{"formula": "Rb4NaLu3Ta2O12", "sg": "P2", "xc": "r²SCANh", "clamped-ion dielectric permittivity ε(∞)": 3.14, "frequency of the softest optical mode at the Brillouin-zone center [cm^-1]": 44, "highest zone-centre phonon wavenumber with the longitudinal-optical (LO) correction [cm^-1]": 718}
{"formula": "SmSbOSe2", "sg": "Pnma", "xc": "HSE06+D3", "remark": "4f levels left out", "computed band-gap energy [eV]": 0.00}
{"formula": "Ni2WMoSe4Cl4", "sg": "P-6m2", "case": "temperature: 300", "xc": "r²SCAN+rVV10", "4-phonon to total scattering rate ratio for heat-carrying modes (phonon BTE, r2SCAN, 300 K) [%]": 3.8, "r2SCAN BTE mean free path Λ50 at 50% thermal conductivity accumulation at room temperature [nm]": 77.0}
{"formula": "PdAu3H", "sg": "R-3m", "xc": "r2SCAN", "computed band-gap energy [eV]": 0.00}